amorphous phase of In-Ga-Zn-O with 2:3:1 cation stoichiometry, O atom (bonded to 2 Ga; 2.65 Å from the defect) at interstitial H (charge -1; as H on metal; nearest metals Ga at 1.6 Å, In at 2.0 Å, Zn at 3.0 Å, Ga at 3.1 Å and In at 3.5 Å) by DFT (r2SCAN) (remark: such values missed their lab check; a learned potential made the glass; usually not the lowest form at this charge; includes a lasting rearrangement of the glass; the sign means little, as η is near 1) -> quadrupole coupling C_Q of ¹⁷O 4.67 MHz, field-gradient asymmetry η 1
H loss from SiH$_{3}$Cl* to give SiH$_{2}$Cl* and H* on the Si-terminated (111) facet of CoSi$_{2}$ already carrying 5.4 Co adatoms per nm², surface cell area 1.12 nm² by harmonic transition-state theory on RPBE//rev-vdW-DF2 (remark: DFT didn't follow the whole path) -> log10 of the backward rate constant in s⁻¹ (300 °C, per site at unit coverages) 10.0, log10 of the reaction probability per collision from the gas (300 °C) 0.0
HfO2 [Pca21], La on Hf's site next to Si on Hf's site, in its lowest form at each charge by hybrid DFT (HSE06) (remark: not checked against measurements) -> change in formation energy at a hydrostatic volume change of -1.5% (charge -1, Fermi level at the valence band top) 322 meV, change in formation energy at a hydrostatic volume change of +1.5% (charge -1, Fermi level at the valence band top) -335 meV, change in formation energy at -2% biaxial strain in the (001) plane (charge -1, Fermi level at the valence band top) 492 meV, change in formation energy at +2% biaxial strain in the (001) plane (charge -1, Fermi level at the valence band top) -804 meV, change in formation energy at -1% strain under uniaxial stress along [100] (charge -1, Fermi level at the valence band top) 108 meV, change in formation energy at +1% strain under uniaxial stress along [100] (charge -1, Fermi level at the valence band top) -142 meV
one Si atom on a suspended h-BN monolayer with a six-atom vacancy formed by removing one ring, position: landing site by r2SCAN+rVV10 -> distance from the sheet's mid-plane 0.01 Å, Bader charge of Si 1.06 e, magnetic moment in the PAW sphere of Si 0.00 μB, shortest distance from the guest Si to the sheet's N 1.71 Å, largest displacement of an atom of the sheet 0.37 Å, net spin moment 0.00 μB
intermetallic CuAl [No. 12], Cl randomly substituted for Cu, 6.0 defects per 100 lattice sites, i.e. 12% of the Cu sublattice by DFT (PBEsol) (remark: the lattice partly rebuilt itself on relaxing) -> root-mean-square displacement of the atoms from their lattice sites 0.48 Å, largest principal strain against the perfect crystal at equal volume (in any cell, uncertain by up to 2 points) 2.1 %
adsorbed SiH$_{3}$SiH$_{2}$ on the Si-terminated (10$\bar{1}$2) surface of NbSi$_{2}$ at a preadsorbed Si coverage of 13.7 atoms nm⁻², surface cell area 1.53 nm² by r2SCAN+rVV10//rev-vdW-DF2 (remark: the same calculation in rev-vdW-DF2 missed its lab check on clean surfaces; the layer has a lower arrangement that the search missed) -> formation energy (against SiH4(g) and H2(g)) -0.86 eV
Ir [Fm-3m], cleavage through a sheet of interstitial H in the (111) plane, 31.27 H per nm² or 2 per primitive cell of the plane, neutral cell, cut between atomic planes 2.22 Å apart by DFT (r2SCAN) (remark: the guests by themselves already part the crystal) -> traction (at a rigid opening of 0.25 Å) 0.79 GPa, traction (at a rigid opening of 0.45 Å) 1.10 GPa, traction (at a rigid opening of 0.58 Å) 1.13 GPa, traction (at a rigid opening of 0.65 Å) 1.13 GPa, traction (at a rigid opening of 0.9 Å) 0.99 GPa, traction (at a rigid opening of 1.4 Å) 0.59 GPa
ordered Ga$_{0.75}$Al$_{0.25}$P [No. 215], Nb$_{\mathrm{Ga}}$, atomically ordered alloy, growth limit most favourable to defect formation, niobium and gallium chemical potentials of -1.22 and -0.06 eV, respectively, measured from the elements by r2SCAN with HSE06 band edges (remark: not checked against measurements) -> formation energy with Fermi level at valence band top (charge +2) 1.82 eV, formation energy with Fermi level at valence band top (charge +1) 2.03 eV, formation energy with Fermi level at valence band top (charge 0) 2.78 eV, formation energy with Fermi level at valence band top (charge -1) 5.00 eV, formation energy with Fermi level in mid gap 2.78 eV